At the r2SCAN meta-GGA level, the (001) surface of Ti$_{5}$MnIr$_{6}$ (P2/m) (thickness t = 13.2 Å) (remark: not the ground state) shows a WF of 4.48 eV. At the GGA-PBEsol level, the (110) surface of TiIrCoAl (P4mm) (thickness t = 4.3 Å) shows a WF of 4.72 eV. At the CHGNet 0.3.0 (machine-learned potential) level, the (0001) surface of VAu3 (P63/mmc) (4.6 Å film) (remark: not the ground state) shows a specific surface energy of 0.35 J m⁻². According to HSE06 hybrid DFT, the (001) surface of CrPd4 (I4/m) (5.8 Å film) (remark: not the ground state; doubtful: it includes the strain energy of another functional's geometry) has a specific surface energy of 1.42 J m⁻². According to GGA-PBEsol, RbSnTe$_{2}$S (P$\bar{1}$) has a ΔH$_{f}$ of -0.55 eV/atom. At the GGA-PBEsol level, the (11$\bar{2}$0) surface of PbSnPo$_{2}$ (R$\bar{3}$m) (thickness t = 4.6 Å) shows a specific surface energy of 0.24 J m⁻². According to r²SCAN+rVV10, a neutral selenium-site vacancy (V$_\text{Se}$) (site 4 of 4) in KCr$_{5}$Se$_{8}$ (C2/m) (28-atom host supercell) has a net spin magnetization integrated over the cell of 32 Bohr magnetons and a maximum site-projected spin moment of 3.518 Bohr magnetons. At the GGA-PBEsol level, CrPt4 (I4/m) shows a volume of 14.4 Å³/atom.